[PBE] C49 TiSi2 (Cmcm), (001) surface, 7.1 Å film: density of states within about 0.2 eV of the Fermi energy = 0.451 states/eV per atom
[PBE] LaFePtSi2 (I-4m2), (100) surface, 6.1 Å film (remark: doubtful): density of states within about 0.2 eV of the Fermi energy = 0.966 states/eV per atom
[PBE] hexagonal close-packed Ti (0001), thickness t = 20.9 Å: density of states within about 0.2 eV of the Fermi energy = 1.376 states/eV per atom
[PBEsol] ZnTi4As4Se (001) (I4/mmm, #139), thickness t = 7.6 Å: density of states within about 0.2 eV of the Fermi energy = 0.948 states/eV per atom
[PBEsol] ordered Zr0.5Ti0.5N (10-10) (R-3m, #166), thickness t = 5.4 Å: density of states within about 0.2 eV of the Fermi energy = 0.558 states/eV per atom
[PBEsol] Ir3Pt (P63/mmc): density of states within about 0.2 eV of the Fermi energy = 1.528 states/eV per atom
[r2SCAN] Hf2TiCN2 (11-20) (P3m1, #156), thickness t = 6.3 Å (remark: doubtful): density of states within about 0.2 eV of the Fermi energy = 0.505 states/eV per atom
[LDA] TiMoSi2 (Imm2), (100) surface, 9.2 Å film: density of states within about 0.2 eV of the Fermi energy = 0.548 states/eV per atom
[r2SCAN] TaW (Cmmm, #65): density of states within about 0.2 eV of the Fermi energy = 0.751 states/eV per atom, mean magnitude of the group velocity on the Fermi surface = 6.352 10⁵ m/s
[PBEsol] Ni2TlSe2 (I4/mmm, #139): density of states within about 0.2 eV of the Fermi energy = 0.924 states/eV per atom
[PBE] Co2GaAs, (001) film, about 9 Å thick (on the ordered crystal's own axes), with Ni for the outermost Co: density of states within about 0.2 eV of the Fermi energy = 0.742 states/eV per atom
[PBE] InCu2Sb (11-20) (P-6m2, #187), thickness t = 10.5 Å: density of states within about 0.2 eV of the Fermi energy = 0.434 states/eV per atom